First-principles data

SrCaTi2O6 (Cmcm) by r2SCAN meta-GGA → magnetic moment per atom 0.00 Bohr magnetons per atom
Rh2FeGe (I4/mmm) by r2SCAN meta-GGA → magnetic moment per atom 1.03 Bohr magnetons per atom [experiment: Rh2FeGe (phase not stated): saturation moment per atom = 0.547 μB (77 K, in 3 kOe)]
tetragonal NaPb3Bi (I4mm) by r2SCAN meta-GGA → magnetic moment per atom 0.00 Bohr magnetons per atom
monoclinic Sc4AgC2I (P2/m) by r2SCAN+rVV10 → magnetic moment per atom 0.11 Bohr magnetons per atom
CuScCl4 (Pc) by r2SCAN+D4 → magnetic moment per atom 0.00 Bohr magnetons per atom
hexagonal LiIn3 (P6_3/mmc) by DFT (PBE) → magnetic moment per atom 0.00 Bohr magnetons per atom
tetragonal Zn3Ge5As8 (P-4) by r2SCAN meta-GGA → magnetic moment per atom 0.00 Bohr magnetons per atom
trigonal MgCd2Sb2 (P-3m1) by r2SCAN+rVV10 → magnetic moment per atom 0.00 Bohr magnetons per atom